Calculated properties

At the MACE-MPA-0 (machine-learned potential) level, tetragonal CuFeI4 (space group #82) (remark: not the ground state) shows a lowest zone-center optical phonon frequency (negative if imaginary) of 29.97 1/cm.
According to r²SCAN, tetragonal YCo2Ge2 (space group #139) (+1.5% biaxial strain parallel to (001)) has a lowest zone-center optical phonon frequency (negative if imaginary) of 139.3 1/cm.
According to DFT-LDA, cubic Ta2RuRh (space group #225) has a lowest zone-center optical phonon frequency (negative if imaginary) of -52.54 1/cm.
At the GGA-PBEsol level, tetragonal Ca3LaFe4C4 (space group #107) (-1.5% (100) biaxial strain, out-of-plane dimension fixed) shows a lowest zone-center optical phonon frequency (negative if imaginary) of 93.18 1/cm.